First-principles data

## cubic yttrium oxide, Zr(Y)–Si(Y) center, charge +1, spin 1/2, on the Y site with 6 O at a mean 2.28 Å and the Y site with 6 O at a mean 2.28 Å, about C1 symmetry, nucleus: O with 1 Zr at 2.14 Å and 3 Y at 2.29 to 2.36 Å, 2.14 Å from the atom with the most spin
HSE06 hybrid DFT results
remark: this charge is never the stable one
integrated p spin density inside the atomic PAW sphere: 0.008 electrons

## monoclinic ZrO2 in P21/c, N on O's site next to Sc on Zr's site, charge +1, spin 1/2, on the O site with 3 Zr at a mean 2.09 Å, about C1 symmetry, nucleus: O with 1 N at 1.38 Å, 1 Sc at 2.27 Å and 2 Zr at 2.28 Å, 1.38 Å from the atom with the most spin
HSE06 hybrid DFT results
integrated p spin density inside the atomic PAW sphere: 0.086 electrons